First-principles data

Q: What does DD-PBE0 on HSE06 geometries give for the (Mg_C–S_C) defect complex in cubic diamond (C) (charge -1, spin 1/2, about Cs symmetry, nucleus: C with 4 C at 1.53 to 1.55 Å, 2.52 Å from the atom with the most spin, mean of 2 alike) (remark: this charge is never the stable one; probably depends on the cell's size)?
A: The isotropic ¹³C hyperfine coupling a is 25.4 MHz, the axial ¹³C hyperfine coupling b (A∥ = a + 2b) is 0.56 MHz and the net spin on the atom (in its Voronoi cell) is 0.018 electrons.

Q: What does r2SCAN on HSE06 geometries give for Au_Si in 3C-SiC (3C polytype, charge +1, spin 1, about C1 symmetry, nucleus: C with 4 Si at 1.88 to 1.89 Å, 2.92 Å from the atom with the most spin, mean of 3 alike) (remark: the ground state is unsure; in a test radical the isotropic part was over 25% off the all-electron value)?
A: The isotropic ¹³C hyperfine coupling a is 8.28 MHz and the axial ¹³C hyperfine coupling b (A∥ = a + 2b) is 2.08 MHz.